Simulation summary

r2SCAN predicts that the (010) face of GaAl2Sb3 in Cc (6.5 Å thick film) has an ionization potential of 5.08 eV.
HSEsol gives the (10-10) surface of IrF3 in R-3c (5.7 Å film) an ionization potential of 7.11 eV.
HSE06+D3 predicts that a two-dimensional crystal of ScInS3 in Cmc2_1 (2L) has an ionization potential of 7.11 eV.
LDA gives a two-dimensional crystal of 1T-hafnium diselenide in P-3m1 (2L) an ionization potential of 5.73 eV.
r2SCAN predicts that the (110) face of SrScCuSSe2 in Cmcm (3.7 Å thick film) has an ionization potential of 4.87 eV.
r2SCAN predicts that the (110) face of lithium cadmium borate in P-1 (13.1 Å thick film) has an ionization potential of 5.39 eV.
r2SCAN predicts that the (100) face of NaCa3Bi2H in Immm (9.2 Å thick film) has an ionization potential of 2.75 eV.
SG4 gives the (100) surface of Ba2Cu2O3 in C2/m (19.4 Å film) an ionization potential of 3.33 eV.
HSE06 gives the (010) face of TlHfS2F in P2_1/m (3.6 Å thick film) an ionization potential of 6.63 eV.
optB88-vdW gives the (001) face of zinc oxide in Pbca (8.4 Å thick film) an ionization potential of 6.07 eV. In the lab, ZnO (P63mc) shows an ionisation energy of 7.82 eV (photoemission threshold).
HSE06 predicts that the (001) surface of Cr2TeO6 in P42/mnm (13.7 Å film) has an ionization potential of 8.32 eV.
LDA gives the (100) face of SrTe3 in P-42_1m (15.5 Å thick film) an ionization potential of 5.20 eV.
r2SCAN+D3(BJ) predicts that the (010) surface of Ga4AlAs5 in Cm (6.0 Å film) has an ionization potential of 5.37 eV.
HSE03 predicts that the point defect Vac_In (q = 0) (site 8 of 8) in a sheet of In4Se3S (simulation box of 32 atoms) (remark: doubtful) has an ionization potential of 6.01 eV.
PBEsol predicts that the (11-20) surface of CuGePS in R3m (3.7 Å film) has an ionization potential of 5.46 eV.
HSE06+D3 predicts that a two-dimensional crystal of Pt3TeS4Se in R3 (1L nanosheet) (remark: doubtful) has an ionization potential of 5.95 eV.